Q: What does r2SCAN meta-GGA give for orthorhombic Li₂RbCsO₂ (space group #71)?
A: The crystallographic density Dx is 3.18 g/cm^3, the formation energy ΔEcp relative to the most competing phases is 101 meV atom⁻¹ and the crystal binding energy relative to isolated atoms is 3.15 eV atom⁻¹.

Task: estimate the r2SCAN meta-GGA result for tetragonal RuLaGeH (space group #129).
Answer: crystallographic density Dx 7.51 g/cm^3, formation energy ΔEcp relative to the most competing phases -20 meV atom⁻¹, crystal binding energy relative to isolated atoms 4.87 eV atom⁻¹ and total DOS at the Fermi energy 0.28 per eV per atom